First-principles data

crystal; symmetry; case; theory; remark; result
Mg2CdSnS4; R3m, No. 160; -; PBEsol; -; minimum optical phonon frequency ω_min at the Γ point (imaginary modes negative) 64.09 cm^-1
NaO2Cl; C2/c, No. 15; +1% uniaxial strain along [001]; PBEsol; -; "minimum optical phonon frequency ω_min at the Γ point (imaginary modes negative) 64.80 cm^-1; average ε_∞ 2.677; isotropically averaged refractive index n(λ → ∞) 1.636"
MgHg4Te5; R3m; -; r2SCAN; -; "minimum optical phonon frequency ω_min at the Γ point (imaginary modes negative) 15.99 cm^-1; directionally averaged lattice thermal conductivity κ_L at room temperature 1.080 W/(m K); κ_lat ⊥ c at room temperature 1.274 W/(m K); average lattice thermal conductivity of the isotopically pure crystal at room temperature 1.085 W/(m K)"
tetragonal perovskite potassium metaniobate; -; -; PBEsol; doubtful: two programs disagree under PBEsol; minimum optical phonon frequency ω_min at the Γ point (imaginary modes negative) -112.6 cm^-1
TiPdNiGa; F-43m, No. 216; -; LDA; -; minimum optical phonon frequency ω_min at the Γ point (imaginary modes negative) 89.24 cm^-1
AgCu2PTe4; I-42m, No. 121; -; PBEsol; -; "minimum optical phonon frequency ω_min at the Γ point (imaginary modes negative) 31.22 cm^-1; directionally averaged lattice thermal conductivity κ_L at room temperature 2.837 W/(m K); κ_lat ⊥ c at room temperature 3.027 W/(m K); κ_L along the c axis at room temperature 2.458 W/(m K); average lattice thermal conductivity of the isotopically pure crystal at room temperature 2.862 W/(m K)"
ordered Sc0.5In0.25Al0.25N; P2/m, No. 10; -; PBEsol; -; "minimum optical phonon frequency ω_min at the Γ point (imaginary modes negative) 147.7 cm^-1; average ε_∞ 8.473; directionally averaged lattice thermal conductivity κ_L at room temperature 6.980 W/(m K); average lattice thermal conductivity of the isotopically pure crystal at room temperature 6.983 W/(m K); isotropically averaged refractive index n(λ → ∞) 2.911"
AlB4N5; I-4, No. 82; +4.5% biaxial strain in the (001) plane; r2SCAN; -; "minimum optical phonon frequency ω_min at the Γ point (imaginary modes negative) 439.8 cm^-1; directionally averaged lattice thermal conductivity κ_L at room temperature 84.67 W/(m K); κ_lat ⊥ c at room temperature 81.99 W/(m K); κ_L along the c axis at room temperature 90.04 W/(m K); average lattice thermal conductivity of the isotopically pure crystal at room temperature 90.35 W/(m K)"